Relaxed structures from a DFT study of the etch step *LaF + HF(g) → *LaF-F + H (on 1 O) (HF splitting its H-F bond; once the site has reacted with 1 HF) on bare hexagonal La2O3(0001)

They can include metastable forms, forms that only their symmetry keeps from distorting, and reference structures, such as a clean host or a free molecule. Many lattices were held, and may come from another functional. Learned potentials proposed many of the starting structures, and made any amorphous part.

A slab (1 F, 1 H, 36 La and 54 O atoms), relaxed in r2SCAN+rVV10 with the first 45 atoms held:
92
Lattice="11.7859 0 0 -5.893 10.2069 0 0 0 25" pbc="T T F"
O 1.963 1.134 6
O 5.891 1.134 6
O 9.82 1.134 6
O -0.001 4.536 6
O 3.927 4.536 6
O 7.856 4.536 6
O -1.966 7.938 6
O 1.963 7.938 6
O 5.891 7.938 6
La -0.001 2.267 6.603
La 3.928 2.267 6.603
La 7.856 2.267 6.603
La -1.965 5.67 6.603
La 1.963 5.67 6.603
La 5.892 5.67 6.603
La -3.93 9.072 6.603
La -0.001 9.072 6.603
La 3.928 9.072 6.603
O 3.926 0 8.106
O 7.855 0 8.106
O 11.784 0 8.106
O 1.962 3.402 8.106
O 5.891 3.402 8.106
O 9.819 3.402 8.106
O -0.002 6.805 8.106
O 3.926 6.805 8.106
O 7.855 6.805 8.106
La 1.96 1.131 9.585
La 5.888 1.131 9.585
La 9.817 1.131 9.585
La -0.005 4.533 9.585
La 3.924 4.533 9.585
La 7.853 4.533 9.585
La -1.969 7.936 9.585
La 1.96 7.936 9.585
La 5.888 7.936 9.585
O -0.004 2.265 10.241
O 3.924 2.265 10.241
O 7.853 2.265 10.241
O -1.968 5.668 10.241
O 1.96 5.668 10.241
O 5.889 5.668 10.241
O -3.933 9.07 10.241
O -0.004 9.07 10.241
O 3.924 9.07 10.241
O 5.891 1.097 12.03
O 3.948 4.563 11.977
O 7.808 4.567 11.981
O 5.905 7.895 11.983
O 9.832 1.132 12.092
O 1.922 1.15 12.066
O 0.008 4.492 12.082
O 1.952 7.946 12.051
O -1.949 7.963 12.063
La 3.93 2.295 12.682
La 7.842 2.316 12.658
La -1.978 5.647 12.714
La 1.984 5.656 12.693
La 5.871 5.664 12.687
La 3.977 9.035 12.669
La -3.958 9.073 12.69
La 0.004 9.059 12.662
La -0.018 2.255 12.753
O 9.495 3.538 14.091
O 5.919 9.916 14.096
O 7.863 0.047 14.219
O 5.818 3.311 14.216
O 2.274 3.514 14.21
O 0.009 6.73 14.207
O -3.855 6.832 14.228
O 3.93 6.788 14.151
O 3.859 0.229 14.288
O -0.095 2.233 15.427
La 5.969 1.103 15.612
La 9.706 1.078 15.563
La 1.973 7.974 15.627
La 1.977 1.158 15.691
La 7.9 4.523 15.719
La -1.982 7.892 15.716
La 5.915 7.96 15.696
La 0.135 4.568 15.798
La 3.887 4.589 15.759
O 5.892 5.67 16.249
O -0.017 9.064 16.204
O 7.872 2.245 16.34
O 2.017 5.823 16.311
O -3.917 9.121 16.346
O 3.934 9.089 16.288
O -1.903 5.651 16.38
O 4.157 2.198 16.747
F 1.767 3.16 17.141
H 3.719 2.377 17.589

A slab (2 F, 2 H, 36 La and 54 O atoms), relaxed in r2SCAN+rVV10 with the first 45 atoms held:
94
Lattice="11.7859 0 0 -5.893 10.2069 0 0 0 27.5" pbc="T T F"
O 1.963 1.134 6
O 5.891 1.134 6
O 9.82 1.134 6
O -0.001 4.536 6
O 3.927 4.536 6
O 7.856 4.536 6
O -1.966 7.938 6
O 1.963 7.938 6
O 5.891 7.938 6
La -0.001 2.267 6.603
La 3.928 2.267 6.603
La 7.856 2.267 6.603
La -1.965 5.67 6.603
La 1.963 5.67 6.603
La 5.892 5.67 6.603
La -3.93 9.072 6.603
La -0.001 9.072 6.603
La 3.928 9.072 6.603
O 3.926 0 8.106
O 7.855 0 8.106
O 11.784 0 8.106
O 1.962 3.402 8.106
O 5.891 3.402 8.106
O 9.819 3.402 8.106
O -0.002 6.805 8.106
O 3.926 6.805 8.106
O 7.855 6.805 8.106
La 1.96 1.131 9.585
La 5.888 1.131 9.585
La 9.817 1.131 9.585
La -0.005 4.533 9.585
La 3.924 4.533 9.585
La 7.853 4.533 9.585
La -1.969 7.936 9.585
La 1.96 7.936 9.585
La 5.888 7.936 9.585
O -0.004 2.265 10.241
O 3.924 2.265 10.241
O 7.853 2.265 10.241
O -1.968 5.668 10.241
O 1.96 5.668 10.241
O 5.889 5.668 10.241
O -3.933 9.07 10.241
O -0.004 9.07 10.241
O 3.924 9.07 10.241
O 1.921 1.148 12.049
O 5.891 1.09 12.033
O 3.939 4.565 11.988
O 7.801 4.564 11.98
O 5.911 7.897 11.972
O -1.96 7.963 12.032
O 9.847 1.144 12.104
O 0.026 4.504 12.117
O 1.944 7.933 12.069
La 3.925 2.281 12.693
La 7.841 2.314 12.667
La -1.993 5.652 12.699
La 2.003 5.653 12.708
La 5.868 5.668 12.684
La 3.981 9.038 12.66
La -3.954 9.078 12.702
La -0.016 9.054 12.651
La 0.005 2.254 12.763
O 9.493 3.564 14.11
O 3.994 6.881 14.111
O 5.938 9.88 14.149
O 7.882 0.049 14.221
O 5.832 3.269 14.205
O 2.29 3.448 14.186
O -0.135 6.801 14.203
O -3.852 6.862 14.241
O 3.809 0.154 14.323
O -0.107 2.246 15.445
La 5.964 1.113 15.624
La 9.71 1.081 15.59
La 1.967 8.04 15.599
La 7.881 4.514 15.735
La 0.079 4.582 15.749
La -1.899 7.831 15.679
La 5.803 7.884 15.657
La 1.967 1.246 15.798
La 3.829 4.529 15.816
O 1.981 5.871 16.101
O 5.847 5.631 16.217
O -0.01 9.074 16.228
O 7.876 2.245 16.344
O 3.914 9.086 16.323
O -1.91 5.632 16.402
O -3.957 8.887 16.589
O 4.223 2.281 16.753
F 1.8 3.399 17.012
H -3.829 9.378 17.429
H 3.787 2.031 17.587
F 2.334 0.782 17.979

A slab (2 F, 2 H, 36 La and 54 O atoms), relaxed in r2SCAN+rVV10 with the first 45 atoms held:
94
Lattice="11.7859 0 0 -5.893 10.2069 0 0 0 27.5" pbc="T T F"
O 1.963 1.134 6
O 5.891 1.134 6
O 9.82 1.134 6
O -0.001 4.536 6
O 3.927 4.536 6
O 7.856 4.536 6
O -1.966 7.938 6
O 1.963 7.938 6
O 5.891 7.938 6
La -0.001 2.267 6.603
La 3.928 2.267 6.603
La 7.856 2.267 6.603
La -1.965 5.67 6.603
La 1.963 5.67 6.603
La 5.892 5.67 6.603
La -3.93 9.072 6.603
La -0.001 9.072 6.603
La 3.928 9.072 6.603
O 3.926 0 8.106
O 7.855 0 8.106
O 11.784 0 8.106
O 1.962 3.402 8.106
O 5.891 3.402 8.106
O 9.819 3.402 8.106
O -0.002 6.805 8.106
O 3.926 6.805 8.106
O 7.855 6.805 8.106
La 1.96 1.131 9.585
La 5.888 1.131 9.585
La 9.817 1.131 9.585
La -0.005 4.533 9.585
La 3.924 4.533 9.585
La 7.853 4.533 9.585
La -1.969 7.936 9.585
La 1.96 7.936 9.585
La 5.888 7.936 9.585
O -0.004 2.265 10.241
O 3.924 2.265 10.241
O 7.853 2.265 10.241
O -1.968 5.668 10.241
O 1.96 5.668 10.241
O 5.889 5.668 10.241
O -3.933 9.07 10.241
O -0.004 9.07 10.241
O 3.924 9.07 10.241
O 9.863 1.145 12.027
O 1.904 1.165 12.034
O 0.003 4.472 12.036
O 3.952 4.565 11.986
O 7.802 4.59 11.995
O 5.9 7.897 11.988
O 5.878 1.072 12.085
O 1.949 7.941 12.121
O -1.932 7.957 12.119
La -0.025 2.257 12.74
La 3.91 2.289 12.682
La 7.866 2.306 12.656
La -1.957 5.629 12.726
La 1.96 5.624 12.69
La 5.867 5.672 12.675
La -3.956 9.092 12.71
La 0.006 9.056 12.73
La 3.979 9.081 12.657
O 9.465 3.524 14.086
O 5.943 9.898 14.145
O 8.063 0.182 14.154
O 5.837 3.262 14.243
O 2.305 3.501 14.246
O 0.034 6.455 14.196
O 3.943 6.82 14.207
O 3.634 0.329 14.31
O -3.915 6.933 14.323
O -0.1 2.28 15.388
La 5.977 1.162 15.549
La 2.063 7.932 15.519
O 0.021 9.055 15.478
La 9.713 1.09 15.628
La 1.954 1.28 15.707
La 7.874 4.505 15.732
La 5.829 7.899 15.677
La 0.115 4.604 15.824
La 3.85 4.565 15.844
La -1.955 7.845 15.784
O 5.859 5.638 16.273
O 3.907 9.074 16.314
O 7.847 2.241 16.386
O -1.937 5.6 16.371
O 2.033 5.862 16.365
O -4.155 9.215 16.674
O 4.185 2.188 16.774
F 1.79 3.224 17.149
H -3.583 9.12 17.464
H 3.907 2.24 17.696
F -1.909 8.709 17.839

A slab (2 F, 2 H, 36 La and 54 O atoms), relaxed in r2SCAN+rVV10 with the first 45 atoms held:
94
Lattice="11.7859 0 0 -5.893 10.2069 0 0 0 27.5" pbc="T T F"
O 1.963 1.134 6
O 5.891 1.134 6
O 9.82 1.134 6
O -0.001 4.536 6
O 3.927 4.536 6
O 7.856 4.536 6
O -1.966 7.938 6
O 1.963 7.938 6
O 5.891 7.938 6
La -0.001 2.267 6.603
La 3.928 2.267 6.603
La 7.856 2.267 6.603
La -1.965 5.67 6.603
La 1.963 5.67 6.603
La 5.892 5.67 6.603
La -3.93 9.072 6.603
La -0.001 9.072 6.603
La 3.928 9.072 6.603
O 3.926 0 8.106
O 7.855 0 8.106
O 11.784 0 8.106
O 1.962 3.402 8.106
O 5.891 3.402 8.106
O 9.819 3.402 8.106
O -0.002 6.805 8.106
O 3.926 6.805 8.106
O 7.855 6.805 8.106
La 1.96 1.131 9.585
La 5.888 1.131 9.585
La 9.817 1.131 9.585
La -0.005 4.533 9.585
La 3.924 4.533 9.585
La 7.853 4.533 9.585
La -1.969 7.936 9.585
La 1.96 7.936 9.585
La 5.888 7.936 9.585
O -0.004 2.265 10.241
O 3.924 2.265 10.241
O 7.853 2.265 10.241
O -1.968 5.668 10.241
O 1.96 5.668 10.241
O 5.889 5.668 10.241
O -3.933 9.07 10.241
O -0.004 9.07 10.241
O 3.924 9.07 10.241
O 5.887 1.093 12.043
O 3.952 4.545 11.981
O 7.789 4.571 11.971
O 5.893 7.906 11.982
O -1.935 7.955 12.045
O 9.842 1.124 12.098
O 1.924 1.152 12.052
O 0.013 4.516 12.095
O 1.952 7.941 12.102
La -0.007 2.267 12.723
La 3.92 2.268 12.706
La 7.853 2.309 12.698
La -2.006 5.642 12.697
La 2.013 5.632 12.689
La 5.863 5.682 12.688
La 3.981 9.041 12.689
La -3.935 9.073 12.707
La -0.012 9.075 12.652
O 9.383 3.648 14.117
O 3.976 6.767 14.113
O 2.33 3.475 14.213
O 6.012 9.845 14.212
O 3.749 0.101 14.306
O 7.874 0.101 14.252
O 5.821 3.26 14.277
O -0.08 6.729 14.255
O -3.846 6.932 14.28
O -0.137 2.343 15.161
La 1.931 7.951 15.534
La 6.01 1.111 15.664
La -1.89 7.834 15.663
La 9.805 1.021 15.769
La 1.818 1.215 15.752
La 7.902 4.504 15.78
La 0.09 4.597 15.777
La 3.886 4.561 15.763
La 5.852 7.963 15.766
O 2.014 5.804 16.238
O 3.833 8.958 16.226
O 0.001 9.067 16.209
O 5.871 5.679 16.262
O 7.904 2.222 16.438
O -1.905 5.644 16.44
O 4.093 2.177 16.76
O -3.768 8.967 16.762
F 0.021 0.399 17.121
F 1.619 3.172 17.129
H 3.765 2.311 17.657
H -4.042 9.182 17.662

A slab (2 F, 2 H, 36 La and 54 O atoms), relaxed in r2SCAN+rVV10 with the first 45 atoms held:
94
Lattice="11.7859 0 0 -5.893 10.2069 0 0 0 27.5" pbc="T T F"
O 1.963 1.134 6
O 5.891 1.134 6
O 9.82 1.134 6
O -0.001 4.536 6
O 3.927 4.536 6
O 7.856 4.536 6
O -1.966 7.938 6
O 1.963 7.938 6
O 5.891 7.938 6
La -0.001 2.267 6.603
La 3.928 2.267 6.603
La 7.856 2.267 6.603
La -1.965 5.67 6.603
La 1.963 5.67 6.603
La 5.892 5.67 6.603
La -3.93 9.072 6.603
La -0.001 9.072 6.603
La 3.928 9.072 6.603
O 3.926 0 8.106
O 7.855 0 8.106
O 11.784 0 8.106
O 1.962 3.402 8.106
O 5.891 3.402 8.106
O 9.819 3.402 8.106
O -0.002 6.805 8.106
O 3.926 6.805 8.106
O 7.855 6.805 8.106
La 1.96 1.131 9.585
La 5.888 1.131 9.585
La 9.817 1.131 9.585
La -0.005 4.533 9.585
La 3.924 4.533 9.585
La 7.853 4.533 9.585
La -1.969 7.936 9.585
La 1.96 7.936 9.585
La 5.888 7.936 9.585
O -0.004 2.265 10.241
O 3.924 2.265 10.241
O 7.853 2.265 10.241
O -1.968 5.668 10.241
O 1.96 5.668 10.241
O 5.889 5.668 10.241
O -3.933 9.07 10.241
O -0.004 9.07 10.241
O 3.924 9.07 10.241
O 7.878 4.56 11.949
O 9.866 1.12 12.048
O -0.041 4.512 11.975
O -1.972 7.943 12.012
O 5.895 7.931 12.016
O 1.958 7.988 12.049
O 1.967 1.123 12.147
O 5.827 1.108 12.143
O 3.939 4.527 12.057
La 3.932 9.069 12.644
La -0.002 2.327 12.747
La 7.858 2.311 12.689
La -1.962 5.646 12.698
La 5.927 5.633 12.699
La 1.915 5.67 12.678
La -3.947 9.014 12.664
La -0.006 9.023 12.676
La 3.902 2.329 12.771
O 6.231 3.568 14.133
O 1.788 3.782 14.105
O -0.065 6.776 14.083
O 5.852 9.939 14.086
O 9.688 3.372 14.164
O -3.903 6.759 14.222
O 3.962 6.769 14.246
F -1.995 9.894 14.153
O 7.949 0.102 14.26
H 0.128 0.459 14.743
O 3.965 2.244 15.232
La 2.012 7.976 15.598
La 9.636 1.111 15.723
O 0.067 1.868 15.695
La 7.845 4.504 15.724
La 3.814 4.62 15.727
La -1.928 7.756 15.746
La 5.944 1.121 15.806
La 0.169 4.408 15.777
La 5.892 7.846 15.779
O 0.014 9.013 16.1
La 2.265 1.131 16.308
O -1.864 5.56 16.336
O 1.923 5.846 16.276
O -3.905 8.988 16.314
O 3.96 9.079 16.336
O 5.839 5.628 16.392
O 7.826 2.272 16.514
F 2.073 3.335 17.177
O 4.298 0.891 17.606
H 4.5 0.296 18.334
